PBEsol gives CuInSn (P42/mmc) (remark: without LO-TO splitting) a highest zone-center phonon of 170 cm-1.
r2SCAN gives monoclinic Ta2CrTiMn2 (C2/m) (remark: doubtful; without LO-TO splitting) a highest zone-center phonon of 399 cm-1.
PBEsol gives tetragonal PtZnF4 (I-4) (remark: doubtful; without LO-TO splitting) a highest zone-center phonon of 594 cm-1.
PBEsol gives tetragonal ordered Ga0.8Al0.2N (I-4) (remark: without LO-TO splitting) a highest zone-center phonon of 696 cm-1.
B3LYP predicts that monoclinic RbNaCdO2 (C2/m) (remark: without LO-TO splitting) has a highest zone-center phonon of 459 cm-1.
PBEsol predicts that orthorhombic YScN2 (Cmmm) (remark: without LO-TO splitting) has a highest zone-center phonon of 546 cm-1.
r2SCAN predicts that tetragonal Fr2AuCl5 (P4/mmm) (remark: doubtful: it relaxed to a cell whose proportions differ from the given one's by over 8%; without LO-TO splitting) has a highest zone-center phonon of 321 cm-1.
HSE06 gives tetragonal Cs2SrF4 (I4/mmm) (remark: without LO-TO splitting) a highest zone-center phonon of 346 cm-1.